Simulation summary

Within r2SCAN+rVV10, Cs3Ca2I7 [I4/mmm] is found to have an effective mass of electrons in the (001) plane of 0.41 m0.

the La-Rh-In compound La3Rh4In4 [Immm, #71] was studied in DFT (r2SCAN), where its DOS at E_F equals 0.52 per eV per atom.

CsTlSiSe3 [P-1, #2] was studied in r2SCAN with spin–orbit coupling, where its SOC-induced valence-band spin splitting equals 0.00 meV, its spin-splitting parameter α of the valence band equals 0.00 eV Å, its energy separation of the spin-split conduction bands equals 0.00 meV and its conduction band spin splitting parameter α_c equals 0.00 eV Å.

C14H10N2O6V [P-1] was studied in r2SCAN+rVV10, where its E above hull equals 185 meV/atom, its cohesive energy equals 5.44 eV per atom and its mass density equals 1.77 g cm⁻³.

Within r2SCAN+rVV10, rubidium sodium vanadium sulfide (RbNa2VS4) [I-42m, #121] is found to have an E above hull of 37 meV/atom, a cohesive energy of 3.80 eV per atom and a mass density of 2.46 g cm⁻³.

CaCuSb2 [P4/nmm] was studied in DFT (r2SCAN), where its orbital-resolved DOS at E_F for Ca 3d (eV⁻¹ per Ca atom) equals 0.26, its orbital-resolved DOS at E_F for Cu 3d (eV⁻¹ per Cu atom) equals 0.16, its orbital-resolved DOS at E_F for Sb 5s (eV⁻¹ per Sb atom) equals 0.022 and its orbital-resolved DOS at E_F for Sb 5p (eV⁻¹ per Sb atom) equals 0.52.

ordered Hg0.5Cd0.5Te [P-4m2, #115] was studied in r2SCAN+rVV10, where its K_0 equals 43 GPa.

Within r2SCAN+rVV10, C16H20CoN14 [P-1, #2] is found to have a magnetization of 0.078 T.

Within DFT (r2SCAN), Hf5TiIn4 [P4/mmm] is found to have an atomic volume of 21.1 Å³/atom.

Mg5CuGa4 [P4/mmm] was studied in DFT (r2SCAN), where its interband part of Im ε(ω) at a photon energy of 3 eV equals 9.4 and its interband part of Im ε(ω) at a photon energy of 5 eV equals 3.0.

the Ag-Au-Zn compound Ag3Au2Zn9 [C2/m, #12] was studied in DFT (r2SCAN), where its R(450 nm) equals 70 %, its R(550 nm) equals 70 %, its R(633 nm) equals 73 % and its R(650 nm) equals 74 %.

C11H10AuCl4N [P-1, #2] was studied in r2SCAN+rVV10, where its a-axis electron effective mass equals 0.33 m0 and its m_e* at 2° from the (010) plane normal equals 18 m0.

Within r2SCAN+rVV10, C12H24MnN10O10 [P-1, #2] is found to have a magnetization of 0.12 T.

Within DFT (r2SCAN), zirconium aluminum antimonide (Zr2AlSb3) [P-4m2, #115] is found to have a 400–700 nm absorption cross section per volume of a sphere in water in the small-particle limit of 8.8 μm²/μm³ and a 700–1350 nm absorption cross section per volume of a sphere in water in the small-particle limit of 5.7 μm²/μm³.

Within r2SCAN+U, Li2W(PO4)2 [P21/c, #14] is found to have a W spin moment magnitude (with SOC) of 0.97 Bohr magnetons and a net spin moment μ_S from a spin-orbit calculation of 1.96 μB per formula unit.

HfPd2Au6 [C2/m] was studied in DFT (r2SCAN), where its bare conduction-electron plasma energy E_p equals 4.61 eV, its lowest bare plasma energy over all polarisations equals 4.46 eV, its Q_LSP (−ε′/ε″) at 633 nm equals 0.03, its fraction of incident sunlight absorbed by an opaque specimen equals 40 %, its luminous transmittance T_lum for a 10 nm thin film equals 23 % and its width of the energy range where the principal components of Re ε differ in sign equals 0.00 eV.

Within DFT (r2SCAN), the Y-Ti-Pt-In compound Y2TiPt2In3 [Amm2, #38] is found to have a bare conduction-electron plasma energy E_p of 3.61 eV, a lowest bare plasma energy over all polarisations of 2.55 eV, a first (lowest) plasmon energy of 12.83 eV, a Q_LSP (−ε′/ε″) at 633 nm of 0.15, a fraction of incident sunlight absorbed by an opaque specimen of 39 % and a luminous transmittance T_lum for a 10 nm thin film of 19 %.

rubidium copper nickel oxide (Rb2CuNiO4) [Fdd2, #43] was studied in r2SCAN+U, where its number of electrons in occupied 2p states per O atom equals 5.1 and its normalized first moment of the occupied O 2p projected density of states about the VBM equals -2.46 eV.

zirconium aluminum carbide (ZrAl4C4) [P-3m1, #164] was studied in DFT (r2SCAN), where its average volume of zirconium atoms by Bader partitioning equals 11.4 Å³, its average volume of aluminum atoms by Bader partitioning equals 4.4 Å³ and its average volume of carbon atoms by Bader partitioning equals 19.3 Å³.

Within DFT (r2SCAN), La4P3O4 [Amm2, #38] is found to have an atomic volume of 20.6 Å³/atom.

GaAtBr [P1, #1] was studied in r2SCAN+rVV10, where its hole eff. mass (26° from [11−1]) equals 0.63 m0, its hole eff. mass (21° from [011]) equals 1.1 m0 and its hole eff. mass (18° from [1−10]) equals 2.8 m0.

Hf4ZnC2S [P-6m2, #187] was studied in DFT (r2SCAN), where its number of electrons in occupied 5d states per Hf atom equals 3.0, its hafnium 5d band centre (filled states only, Fermi level at zero) equals -3.20 eV, its number of electrons in occupied 3d states per Zn atom equals 9.9, its zinc 3d band centre (filled states only, Fermi level at zero) equals -6.77 eV, its number of electrons in occupied 2p states per C atom equals 3.4 and its carbon 2p band centre (filled states only, Fermi level at zero) equals -3.64 eV.

BaPt2 [P6/mmm] was studied in DFT (r2SCAN), where its d_NN(Pt–Pt) equals 2.55 Å and its NN Ba–Pt separation equals 3.43 Å.

Within DFT (r2SCAN), the Sr-Pd-Au compound Sr4Pd2Au [Cm, #8] is found to have an elastic stiffness constant C46 of 1.5 GPa.